Simulation summary

When Sb2TeSeBr2 [Pm, no. 6] is calculated with HSE06+D3, the theoretical E_g is 1.3 eV.
We ran DFT (PBEsol) on a (010) slab of HfTiMo2N4 [C2/m, no. 12] (5.8 Å thick layer) and found that its theoretical E_g is 0.0 eV.
When a (110) slab of ordered Sr0.5Ca2.5Mg2 [P4/mmm, no. 123] (5.6 Å thick layer) is calculated with HSE06 hybrid DFT, the theoretical E_g is 0.0 eV.
We ran HSE06 hybrid DFT on a (11-20) slab of GaB3N3P [P3m1, no. 156] (5.8 Å thick layer) and found that its theoretical E_g is 1.8 eV.
We ran r2SCAN meta-GGA on the (110) surface of PtGe2 [Pnnm] (4.2 Å film) and found that its theoretical E_g is 0.0 eV. Experiment gives bulk PtGe2 (Pnnm) a band gap of 0 eV (metallic, no gap).
When a (010) slab of iridium monoboride [Pnma, no. 62] (3.8 Å thick layer) is calculated with r2SCAN meta-GGA, the theoretical E_g is 0.0 eV.
When a (100) slab of AgSn5 [Cmmm, no. 65] (10.0 Å thick layer) is calculated with GAM, the theoretical E_g is 0.0 eV.
We ran DFT-LDA on NiOsAl4B4 [P4/m, no. 83] and found that its theoretical E_g is 0.0 eV.